ZnPdF6 (0001) (R-3) grown on MgCN2 (01-12) (R-3m) was studied in r2SCAN+rVV10 with HSE06 band edges, where its VBM of the film relative to the substrate equals -2.82 eV and its CBM of the film relative to the substrate equals -3.95 eV.
Pmmm KAuO2(010) on Fd-3m Ge(110) was studied in r2SCAN+rVV10 with HSE06 band edges, where its VBM of the film relative to the substrate equals -0.792 eV and its CBM of the film relative to the substrate equals 1.44 eV.
Within r2SCAN+rVV10 with HSE06 band edges, CuNbO3 (110) (C2/m) grown on CdTe (100) (F-43m) is found to have a VBM of the film relative to the substrate of -1.38 eV and a CBM of the film relative to the substrate of -0.433 eV.
Within r2SCAN+rVV10 with HSE06 band edges, MgO (100) (Fm-3m) grown on PbTe (100) (Fm-3m) is found to have a VBM of the film relative to the substrate of -1.92 eV and a CBM of the film relative to the substrate of 4.38 eV.